DFT results

Q: What does r2SCAN+rVV10 give for Mn2SBr2 (R3m)?
A: The atomic volume is 22 Å3/atom.

Q: What does DFT (r2SCAN) give for Zr2Mn5Sn3 (I4/mmm)?
A: The atomic volume is 19 Å3/atom.

Q: What does hybrid DFT (HSE06) give for AlTiTaO6 (Pnc2)?
A: The calculated band gap is 4.0 eV.

Q: What does r2SCAN+rVV10 give for In2SnO4 (P21/c)?
A: The formation energy from the elements is -1.7 eV per atom.

Q: What does hybrid DFT (HSE06) give for AuHfTiO5 (P-1)?
A: The calculated band gap is 1.4 eV.

Q: What does DFT (r2SCAN) give for a (20-21)-oriented MoAl5 surface (P6322)?
A: The E_surf is 1.7 J m⁻².

Q: What does DFT (r2SCAN) give for LiCaNb3O6 (P-6c2)?
A: The mass per unit volume is 5.53 g/cm³ and the crystal binding energy relative to isolated atoms is 6.41 eV per atom.

Q: What does DFT (r2SCAN) give for BaPd6TiSe2S6 (R-3) (remark: the magnetic order is undecided)?
A: The maximum atomic magnetic moment μ_max is 0.73 Bohr magnetons, the saturation magnetisation μ_0M_s is 0.00 T, the modulus of the electron spin polarization P(E_F) is 0.00 % and the energy change from FM to the most stable non-FM ordering is -1 meV per magnetic atom.

Task: estimate the DFT (r2SCAN) result for the (101) surface of TaPtCu (Imm2).
Answer: E_surf 2.3 J m⁻²

Q: What does r2SCANh give for NbO2 (Immm)?
A: The calculated minimum direct energy gap is 1.82 eV, the mass per unit volume is 5.24 g/cm³ and the energy above the lowest-energy combination of other phases is 42 meV/atom.
As measured, NbO2 (I41/a) has a density of 5.9 g/cm³ (single crystal, 293 K).

Task: estimate the diffusion Monte Carlo on cohesion (with LDA's fixed nodes, against r2SCAN) result for Y2Zr4O11 (Cc).
Answer: DMC correction to the cohesive energy 0.09 eV per atom

Task: estimate the DFT (r2SCAN) result for ScNb3Mn4Be4 (Pmm2).
Answer: magnetic moment 0.0 μB/atom

Task: estimate the r2SCAN+rVV10 result for Sn3O4 (P42/mbc).
Answer: shear elastic modulus 17 GPa and modulus of elasticity 48 GPa

Q: What does r2SCAN+rVV10 give for a (102)-oriented ZnSnSb2 surface (Pmma)?
A: The E_surf is 0.6 J m⁻².

Q: What does r2SCAN+U give for ZnFeVO4 (Imma) (remark: not an altermagnet)?
A: The spin polarisation of the current along its most favourable direction is 0.00 %, the largest altermagnetic band splitting is 0.00 eV and the mean altermagnetic spin-splitting energy ⟨ΔE⟩ is 0.000 eV.

Q: What does DFT (r2SCAN) give for Fe4Rh3Pd (P4/mmm)?
A: The maximum atomic magnetic moment μ_max is 3.41 Bohr magnetons, the modulus of the electron spin polarization P(E_F) is 83 % and the energy change from FM to the most stable non-FM ordering is 21 meV per magnetic atom.

Task: estimate the DFT-PBEsol result for ordered NbAs0.5P0.5 (Pmn21).
Answer: calculated band gap 0.0 eV

Task: estimate the DFT (r2SCAN) result for Cs2SrHgBi2 (Pmc21).
Answer: calculated minimum direct energy gap 0.33 eV

Task: estimate the DFT (r2SCAN) result for AuTaO4 (P21/m).
Answer: magnetic moment 0.0 μB/atom

Task: estimate the r2SCAN+rVV10 result for Y2Mn3P4 (P63/mmc).
Answer: atomic volume 17 Å3/atom

Task: estimate the r2SCAN+rVV10 result for CaY2Po4 (Cmcm).
Answer: magnetic moment 0.0 μB/atom

Task: estimate the DFT (r2SCAN) result for MnIr2Ga4 (R-3m).
Answer: maximum atomic magnetic moment μ_max 3.63 Bohr magnetons, saturation magnetisation μ_0M_s 0.38 T, modulus of the electron spin polarization P(E_F) 28 % and energy change from FM to the most stable non-FM ordering 6 meV per magnetic atom

Task: estimate the DFT (r2SCAN) result for Sc4ZrN2 (R3m).
Answer: atomic volume 17 Å3/atom

Q: What does DFT (r2SCAN) give for YCoSn (Pnma)?
A: The shear elastic modulus is 51 GPa and the modulus of elasticity is 125 GPa.

Q: What does DFT (r2SCAN) give for ZrNbMoN5 (Cmc21)?
A: The formation energy from the elements is -1.0 eV per atom.

Q: What does r2SCAN+U+rVV10 give for CoSnF7 (R-3)?
A: The formation energy from the elements is -2.4 eV per atom.

Task: estimate the DFT (r2SCAN) result for InGa2AlO6 (C2/c).
Answer: mass per unit volume 5.70 g/cm³, energy above the lowest-energy combination of other phases 19 meV/atom and crystal binding energy relative to isolated atoms 5.19 eV per atom

Q: What does r2SCAN+rVV10 give for CrZrSe3F (P-1)?
A: The atomic volume is 21 Å3/atom.

Task: estimate the G0W0@HSE06 result for As16O41 (C2) (start: HSE06).
Answer: min. E_g^dir (G0W0, HSE06 start) 4.59 eV and excess of the smallest direct quasiparticle bandgap over the fundamental one in one-shot GW from HSE06 0.03 eV

Task: estimate the DFT (r2SCAN) result for Hf2Mn4Zn3C3 (Cmcm).
Answer: formation energy from the elements -0.3 eV per atom

Task: estimate the DFT (r2SCAN) result for Hf6Ge (P63/m).
Answer: formation energy from the elements -0.1 eV per atom

Q: What does PBEsol+DMFT at 600 K with a fixed double counting, paramagnetic give for ZrTi2C3 (P-3m1)?
A: The energy gap from paramagnetic DMFT is 0.0 eV, the DMFT mass enhancement is 1.03, the DMFT electronic specific heat coefficient per formula unit is 2.2 mJ/(mol K²), the DMFT local moment μ_loc (instantaneous) is 1.48 Bohr magnetons and the long-time local moment from DMFT is 0.03 Bohr magnetons.